Computed values

Formula	Space group	System	Theory	Remark	Result
rokühnite (H4FeO2Cl2)	-	oxygen-site nitrogen (N_{O}), 25% N-doped	MS2	-	total magnetization of the cell 9 Bohr magnetons; max. atomic spin moment m_s 3.864 Bohr magnetons
trigonal MoWSeTe3	No. 156	tellurium-site phosphorus (P_{Te}) (site 1 of 3), substitution level 1/12	DFT (PBEsol)	doubtful: the moment doesn't fit the electron count, so bands are partly filled on this k-mesh	total magnetization of the cell 0.676 Bohr magnetons; max. atomic spin moment m_s 0.190 Bohr magnetons
hafnium disulphide	-	neutral hafnium monovacancy (V_{Hf}) in a sheet, calculated in a cell of 36 atoms	RPBE	doubtful: the moment doesn't fit the electron count, so bands are partly filled on this k-mesh	total magnetization of the cell 2.999 Bohr magnetons; max. atomic spin moment m_s 0.249 Bohr magnetons
SnGeSiN4	Pm	C substituting for N (site 8 of 8), 6.25% C	DFT (PBE)	-	total magnetization of the cell 1 Bohr magnetons; max. atomic spin moment m_s 0.373 Bohr magnetons
rhombohedral scandium(III) chloride	No. 148	scandium-site zirconium (Zr_{Sc}), 12.5% Zr-doped	PBE+D3(BJ)	-	total magnetization of the cell 0.997 Bohr magnetons; max. atomic spin moment m_s 0.479 Bohr magnetons
Ni3Zn2O8	P63mc	neutral Zn vacancy (4-fold site), 26-atom cell	r2SCAN meta-GGA	-	total magnetization of the cell 2 Bohr magnetons; max. atomic spin moment m_s 0.424 Bohr magnetons
Al2SeS	R3m	Cl substituting for S (site 1 of 2), 1 in 8	PBE+D3(BJ)	doubtful: the moment doesn't fit the electron count, so bands are partly filled on this k-mesh	total magnetization of the cell 0.876 Bohr magnetons; max. atomic spin moment m_s 0.041 Bohr magnetons
trigonal W4S3Se5	No. 156	neutral tungsten monovacancy (V_{W}) (site 1 of 4), calculated in a cell of 36 atoms	PBE+D3(BJ)	doubtful	total magnetization of the cell 0.362 Bohr magnetons; max. atomic spin moment m_s 0.032 Bohr magnetons
WMoSe2Te2	P-6m2	neutral Mo vacancy, under -0.75% of biaxial strain in the (0001) plane (on the ordered crystal's own axes), 24-atom cell	rev-vdW-DF2	doubtful	total magnetization of the cell 0.124 Bohr magnetons; max. atomic spin moment m_s 0.010 Bohr magnetons
orthorhombic Mo3WTe8	No. 44	neutral molybdenum interstitial (Mo_{i}), calculated in a cell of 24 atoms	rev-vdW-DF2	-	total magnetization of the cell 0.006 Bohr magnetons; max. atomic spin moment m_s 0.001 Bohr magnetons
trigonal AlGaInN3	No. 156	nitrogen-site carbon (C_{N}) (next to 1 Al and 3 Ga), 16.7% C-doped	WC	doubtful	total magnetization of the cell 0.161 Bohr magnetons; max. atomic spin moment m_s 0.058 Bohr magnetons
monoclinic Sn3SiO8	No. 12	neutral tin monovacancy (V_{Sn}) (site 1 of 2), calculated in a cell of 36 atoms	DFT (PBEsol)	-	total magnetization of the cell 3.977 Bohr magnetons; max. atomic spin moment m_s 0.662 Bohr magnetons
rhombohedral Al2PAs	No. 160	neutral phosphorus monovacancy (V_{P}), -1% equibiaxial strain in (0001) ∥ cubic {111}, supercell size: 28 atoms	rSCAN	-	total magnetization of the cell 1 Bohr magnetons; max. atomic spin moment m_s 0.065 Bohr magnetons
orthorhombic Ga2In2P3As	No. 25	neutral indium monovacancy (V_{In}) (next to 2 As and 2 P), calculated in a cell of 32 atoms	DFT (PBEsol)	doubtful	total magnetization of the cell 0.106 Bohr magnetons; max. atomic spin moment m_s 0.018 Bohr magnetons
spinel cadmium aluminum oxide	-	neutral cadmium monovacancy (V_{Cd}), calculated in a cell of 28 atoms	DFT (PBE)	-	total magnetization of the cell 2 Bohr magnetons; max. atomic spin moment m_s 0.377 Bohr magnetons
alpha-LiH2N	-	neutral hydrogen monovacancy (V_{H}) (site 1 of 2), calculated in a cell of 32 atoms	DFT-LDA	-	total magnetization of the cell 1 Bohr magnetons; max. atomic spin moment m_s 0.280 Bohr magnetons
Ge3Si3N8	P31c	Sb substituting for Ge, 1 in 6	r2SCAN meta-GGA	-	total magnetization of the cell 0.999 Bohr magnetons; max. atomic spin moment m_s 0.201 Bohr magnetons
InGa2AlO6	R3	neutral Al vacancy, 40-atom cell	DFT (PBE)	-	total magnetization of the cell 3 Bohr magnetons; max. atomic spin moment m_s 0.271 Bohr magnetons
monoclinic Mo2WS6	No. 8	neutral molybdenum monovacancy (V_{Mo}) (site 2 of 2), calculated in a cell of 27 atoms	PBE+D3(BJ)	doubtful: the moment doesn't fit the electron count, so bands are partly filled on this k-mesh	total magnetization of the cell 0.609 Bohr magnetons; max. atomic spin moment m_s 0.095 Bohr magnetons
hexagonal CoTiSi	No. 189	cobalt-site ruthenium (Ru_{Co}), 16.7% Ru-doped	revPBE	doubtful	total magnetization of the cell 0.031 Bohr magnetons
orthorhombic In2PAs	No. 25	neutral phosphorus monovacancy (V_{P}) (site 3 of 3), calculated in a cell of 24 atoms	DFT (PBEsol)	doubtful	total magnetization of the cell 0.343 Bohr magnetons; max. atomic spin moment m_s 0.061 Bohr magnetons
trigonal molybdenum sulfoselenide	No. 164	selenium-site antimony (Sb_{Se}) (site 1 of 2), 8.33% Sb-doped	DFT-LDA	doubtful: the moment doesn't fit the electron count, so bands are partly filled on this k-mesh	total magnetization of the cell 0.551 Bohr magnetons; max. atomic spin moment m_s 0.111 Bohr magnetons
trigonal Bi5SbTe6	No. 156	neutral bismuth monovacancy (V_{Bi}) (site 2 of 5), calculated in a cell of 36 atoms	optB88-vdW	doubtful	total magnetization of the cell 0.904 Bohr magnetons
Ge11Si	P3m1	neutral Ge vacancy (site 6 of 11), 48-atom cell	r2SCAN meta-GGA	doubtful: the moment doesn't fit the electron count, so bands are partly filled on this k-mesh	total magnetization of the cell 0.667 Bohr magnetons; max. atomic spin moment m_s 0.058 Bohr magnetons